Calculated properties

crystal, case, method, remark, core-level C 1s binding-energy shift (relative to C bonded to 3 H and N in gaseous HNEtMe) [eV]
amorphous SiO2 bearing 4.1 OH groups per square nanometer, "C atom (in C3H10N, which has no bond to the surface; bonded to 3 H and N) of reacted HNEtMe (turned into C3H10N (with H from the slab, with no bond to the surface)), θ = 0.69 nm⁻²", PBEsol ΔSCF on r²SCAN+rVV10 geometries, "not checked against measurements; one small patch, and a learned potential made the glass; the surface is metastable, as it has a lower form; other products may be lower", 1.01